Computed values

At the a learned potential, on a structure that the potential relaxed and DFT didn't level, ScGeAsO$_6$ [P312] shows a volume by a learned potential, on a structure that it relaxed and DFT didn't of 10.08 Å³ per atom, a formation energy by a learned potential, on a structure that it relaxed and DFT didn't of -2.397 eV per atom and an energy above rivals by a learned potential, on a structure that it relaxed and DFT didn't of 20 meV per atom.

According to a learned potential, on a structure that the potential relaxed and DFT didn't, CsNaPd4Si4 [Amm2] has a volume by a learned potential, on a structure that it relaxed and DFT didn't of 20.80 Å³ per atom, a formation energy by a learned potential, on a structure that it relaxed and DFT didn't of -0.433 eV per atom and an energy above rivals by a learned potential, on a structure that it relaxed and DFT didn't of 70 meV per atom.

At the a learned potential, on a structure that the potential relaxed and DFT didn't level, Tl$_2$MoO$_6$ [Fmm2] shows a volume by a learned potential, on a structure that it relaxed and DFT didn't of 15.42 Å³ per atom, a formation energy by a learned potential, on a structure that it relaxed and DFT didn't of -1.207 eV per atom and an energy above rivals by a learned potential, on a structure that it relaxed and DFT didn't of 120 meV per atom.

According to a learned potential, on a structure that the potential relaxed and DFT didn't, BaScSb [I4/mmm] has a volume by a learned potential, on a structure that it relaxed and DFT didn't of 32.03 Å³ per atom, a formation energy by a learned potential, on a structure that it relaxed and DFT didn't of -0.924 eV per atom and an energy above rivals by a learned potential, on a structure that it relaxed and DFT didn't of 49 meV per atom.

At the a learned potential, on a structure that the potential relaxed and DFT didn't level, Lu$_3$Mg$_2$Hf$_2$Al$_{13}$ [P4/mmm] shows a volume by a learned potential, on a structure that it relaxed and DFT didn't of 18.21 Å³ per atom, a formation energy by a learned potential, on a structure that it relaxed and DFT didn't of -0.372 eV per atom and an energy above rivals by a learned potential, on a structure that it relaxed and DFT didn't of 42 meV per atom.